{"formula": "Mg2InN", "sg": "P63/mmc", "xc": "r2SCAN", "ΔHf [eV per atom]": -0.57}
{"formula": "yttrium manganese oxide (Y₃MnO₇)", "sg": "C222₁", "xc": "r2SCAN", "ΔHf [eV per atom]": -3.15}
{"formula": "Y2Ir2Sn", "sg": "Immm", "xc": "r²SCAN+rVV10", "ΔHf [eV per atom]": -0.88}
{"formula": "Sr4AuZn3", "sg": "P4/mmm", "xc": "r2SCAN", "ΔHf [eV per atom]": -0.31}